r2SCAN run on Y3Zr2N4 (space group C2/m) finished: density ρ = 6.09 g/cc, formation energy with respect to competing phases = 42 meV per atom, cohesion energy = 6.50 eV atom⁻¹, electronic DOS g(E_F) = 0.29 per eV per atom
r2SCAN+rVV10 run on SbPO4 (space group P21/m), (001) surface finished: surface formation energy = 0.29 J/m^2
RPA on RPBE's orbitals, for r2SCAN's lowest face run on IrB3 (space group P63/mmc) finished: γ_RPA = 1.88 J/m^2
r2SCAN+D4 run on As2Se6S (space group C2/m), (101) slab finished: surface formation energy = 0.32 J/m^2
r2SCAN with spin-orbit coupling run on In4Sb3As (space group P-43m) finished: E_inv (r2SCAN, negative for inverted bands) = -0.22 eV
r2SCAN run on Sr7Au3 (space group P63mc) finished: shear modulus = 8 GPa, Young modulus = 21 GPa
r2SCAN run on Ti4NbN4 (space group I4/m), (001) slab finished: r2SCAN E_ads(NH3, molecular) = -0.85 eV
r2SCAN run on Hf2CoCuSn2 (space group P3m1), (0001) slab, spin-restricted finished: surface formation energy = 1.73 J/m^2
rev-vdW-DF2 run on BiScSe3 (space group R3m) finished: density ρ = 6.18 g/cc, formation energy with respect to competing phases = 41 meV per atom
r2SCAN run on Li2MgAl5 (space group I4/mmm), (101) slab finished: ΔE_F* (r2SCAN) = -2.211 eV
r2SCAN run on PdAl6 (space group Cmcm) finished: density ρ = 3.97 g/cc, formation energy with respect to competing phases = 105 meV per atom, cohesion energy = 3.86 eV atom⁻¹, electronic DOS g(E_F) = 0.38 per eV per atom
the study of adsorption in HSE06+D4 (starting from r2SCAN's structures) run on Hf4ZrN6 (space group Cmcm), (001) slab finished: ΔE_ads(CO) at the HSE06-D4 level = -0.99 eV
r2SCAN run on KSrTbWO6 (space group F-43m), (110) slab finished: surface formation energy = 1.24 J/m^2
r2SCAN+rVV10 run on K3GaV2O8 (space group P-3m1) finished: density ρ = 3.51 g/cc, formation energy with respect to competing phases = -1 meV per atom, cohesion energy = 5.21 eV atom⁻¹
r2SCAN+rVV10 run on K2HoF5 (space group Pnma) finished: density ρ = 4.56 g/cc, formation energy with respect to competing phases = -13 meV per atom
RPBE run on Lu3P2S (space group P-3m1), (10-12) slab finished: DFT (RPBE) adsorption energy for N* = 0.40 eV
r2SCAN run on Hf18BC12O5 (space group Cm), no spin finished: formation energy per atom = -1.59 eV atom⁻¹
r2SCAN+rVV10 run on Cu3ScSe3 (space group R-3) finished: bulk modulus B_0 = 75 GPa
r2SCAN+rVV10 run on RaCaNi (space group P21/m) finished: formation energy per atom = 0.06 eV atom⁻¹
r2SCANh run on Ga17AlO18(AsO4)6 (space group P1) finished: volume = 11.4 Å3/atom
r2SCAN, with a core hole run on Zr6NiGa2 (space group P-62m), element: Ni finished: average Ni 2p3/2 binding energy (core-hole method) = 853.12 eV, site-to-site spread in Ni 2p3/2 binding energy (max − min) = 0.00 eV
r2SCANh run on Zn16Ti5Ge3O32 (space group C2/m), spin-restricted finished: calculated E_gap = 3.08 eV
r2SCAN run on ZrW24Mo7 (space group Fm-3m), (111) surface finished: surface formation energy = 3.47 J/m^2
rev-vdW-DF2 run on Ca2In2S5 (space group P-3m1) finished: density ρ = 3.45 g/cc, formation energy with respect to competing phases = 31 meV per atom